| Formula | Space group | Case | experiment | Method | Remark | Electron affinity [eV] |
|---|---|---|---|---|---|---|
| MoWSe3Te | - | sheet | - | HSE06@PBE | doubtful | 3.16 |
| germanium selenide | - | neutral Se monovacancy in a sheet, 36-atom cell | - | PBEsol | - | 3.77 |
| beta-silicon nitride (0001) | #176 | 7.3 Å film | Si3N4 (amorphous): electron affinity = 2.1 eV | revPBE | - | 3.63 |
| TaPO5 | - | slab cut parallel to the (100) plane, about 10 Å thick (on the ordered crystal's own axes), with Se for the outermost O | - | rVV10 | - | 4.83 |
| bismuth oxyselenide (101) | #139 | 11.1 Å film | - | HSE06@PBE | - | 2.99 |
| corundum-type indium oxide (0001) | #167 | 7.4 Å film | In2O3 (Ia-3): electron affinity = 4.3 eV | HSE06@PBE | - | 4.67 |
| 3R-MoSSe | R3m | sheet, 1 layer | - | r²SCAN+rVV10 | doubtful | 4.43 |
| CuInSSe (11-20) | #160 | 6.0 Å film | - | PBE | - | 4.52 |